Computed values

KTl3MnV2TeO12 (P1) was studied in r²SCAN, where its net magnetic moment μ equals 0.00 Bohr magnetons per atom.

FeNi6Si (P4/mmm) was studied in r²SCAN, where its net magnetic moment μ equals 0.77 Bohr magnetons per atom.

Within r²SCAN, Gd2Hf3 (Cmcm) is found to have a ρ_calc of 10.56 g/cm^3, an energy relative to the most stable decomposition products of 83 meV/atom, a cohesive energy (E_coh) of 5.34 eV per atom and a density of states at the Fermi energy of 0.84 per eV per atom.

Sr4Ti2GeO10 (I4/mmm) was studied in HSE06, where its net magnetic moment μ equals 0.00 Bohr magnetons per atom.

Within HSEsol, NaMg15Zn16HTe31 (Cm) is found to have a ΔEf of -0.74 eV per atom.

TiCo2Ni (P4/mmm) was studied in r²SCAN, where its site magnetic moment (max.) equals 1.36 μB, its magnetic polarization J equals 0.46 T and its spin polarization ratio at the Fermi energy (absolute value) equals 88 %.

CsGdO2 (P63/mmc) was studied in HSE06, where its site magnetic moment (max.) equals 6.89 μB, its magnetic polarization J equals 0.00 T and its ferromagnetic stabilization energy relative to the lowest competing magnetic order equals -2 meV per magnetic atom.

SnGe9(211) surface (I-4) was studied in r2SCAN+rVV10 (remark: may be polar), where its surface formation energy equals 1.23 J/m2.

TaPt (Pmma) was studied in GGA-PBEsol, where its net magnetic moment μ equals 0.00 Bohr magnetons per atom.

Ni2Cu3Al3(01-18) surface (R-3m) was studied in r²SCAN (remark: on (01−18), nearest to Ni), where its dissociative adsorption barrier of gas-phase H2 (r2SCAN) equals 0.18 eV.

Within G0W0 from r2SCAN, SrNdGaO4 (Pna21) (against: CdTe) (remark: 4f levels left out) is found to have a theoretical G0W0 band gap of 6.10 eV.

Within r²SCAN, Hf3ZrC3N (P63mc) is found to have a rigidity modulus of 179 GPa and a modulus of elasticity of 432 GPa.

L10 NiPd was studied in r²SCAN, where its ΔEf equals 0.04 eV per atom.

Within r²SCAN, CuInSiS4 (I-4) is found to have a volume per atom of 21.8 Å3/atom.

Cs2YBiS4 (P2/c) was studied in r2SCAN+rVV10, where its net magnetic moment μ equals 0.00 Bohr magnetons per atom.

Mn2Fe3AlB4 (Pmmm) was studied in r²SCAN, where its net magnetic moment μ equals 0.92 Bohr magnetons per atom.

Within r²SCAN, LaTaO4 (lanthanum tantalate) (I41/amd) is found to have a ΔEf of -3.42 eV per atom.

Within r2SCAN+U, NaSr4CuNi4Ga2Te4O24 (P-1) is found to have a ΔEf of -1.83 eV per atom.

Sc9ThN10 (Cmmm) was studied in r²SCAN, where its specific surface energy of the easiest face in its most favourable termination equals 0.65 J/m2 and its electron work function for the energetically most favorable surface orientation and termination equals 1.94 eV.

Within r²SCAN, Gd3Mg2Si3O11N (I-4) is found to have a ΔEf of -3.19 eV per atom.

Within r2SCAN+rVV10, TlF3·H2O(001) surface (C2/m) is found to have a surface formation energy of 0.31 J/m2.

Nb8O9N7 (Pmm2) was studied in r²SCAN, where its volume per atom equals 13.0 Å3/atom.

LuCuSe2 (P3m1) was studied in r²SCAN, where its optical dielectric constant calculated with r2SCAN equals 8.55.

Within r2SCAN+D4, Sb7P (R3m) is found to have a rigidity modulus of 24 GPa and a modulus of elasticity of 59 GPa.